Computed values

## WC-type MoN, single rhodium impurity atom
r2SCAN meta-GGA results
remark: it replaces Mo
solution energy referenced to the solute chemical potential at saturation: 1.74 eV
volume difference relative to the pure host: 1.9 Å³ per solute atom